First-principles data

Q: What does r2SCAN+D3(BJ)+SOC give for V2WNb3C6 [Pm, #6]?
A: The density of states within about 0.4 eV of the Fermi level is 0.426 states/eV per atom.

Task: estimate the WC result for Hf substituting for Zr in γ-ZrH [P42/mmc] (25% Hf).
Answer: density of states within about 0.4 eV of the Fermi level 0.533 states/eV per atom

Task: estimate the GGA-PBEsol result for a neutral Rh-on-Pd antisite in Y4Rh3Pd [P4/mmm] (32-atom cell).
Answer: density of states within about 0.4 eV of the Fermi level 0.505 states/eV per atom

Q: What does HSE give for Bi_In in NaCl-type InTe (sublattice concentration 1/16)?
A: The density of states within about 0.4 eV of the Fermi level is 0.405 states/eV per atom.

Task: estimate the r2SCAN+rVV10 result for Ru substituting for Ir (site 1 of 2) in Hf2Ir2CoNiAl2 [P-4m2] (1 in 8) (remark: doubtful).
Answer: density of states within about 0.4 eV of the Fermi level 0.372 states/eV per atom, spin polarisation near the Fermi level 32.54 %, net spin moment of the cell 4.047 μB and largest spin moment on one atom 1.349 μB

Task: estimate the OFR2 result for Cl substituting for Te (4-fold site) in Pt4AgTe8 [I-4m2] (1 in 16).
Answer: density of states within about 0.4 eV of the Fermi level 0.384 states/eV per atom

Task: estimate the r2SCAN+rVV10 result for neutral Sn_Te (site 1 of 2) in Sn2La6Te3S [P-1, #2] (supercell of 36 atoms).
Answer: density of states within about 0.4 eV of the Fermi level 0.339 states/eV per atom

Task: estimate the MS-B86bl result for Al_Mn in MnTe2 [P-3m1, #164] (sublattice concentration 1/9).
Answer: density of states within about 0.4 eV of the Fermi level 0.401 states/eV per atom, spin polarisation near the Fermi level 50.82 %, net spin moment of the cell 24.58 μB and largest spin moment on one atom 3.514 μB